DFT results

Q: What does PBEsol give for Mn6Rh5Pd (space group Cmmm) (remark: without LO-TO splitting)?
A: The top optical phonon is 286 cm⁻¹.

Q: What does PET-OMat-S (machine-learned potential) give for Ni3Cu2Al3 (space group P-1) (remark: without LO-TO splitting)?
A: The top optical phonon is 358 cm⁻¹.